Simulation summary

## In2GaScN4 (indium gallium scandium nitride) (I-4), (100)-plane biaxial strain: +2.4%, cell clamped out of plane
DFT-PBEsol results
average nearest-neighbor distance: 2.061 angstrom
minimum first-shell distance around In: 2.190 angstrom
longest In bond length in the first coordination shell: 2.205 angstrom

## TaWMoP3 (tantalum tungsten molybdenum phosphide) (P3m1)
revPBE results
N(E) within ~0.2 eV of E_F: 0.449 states/eV per atom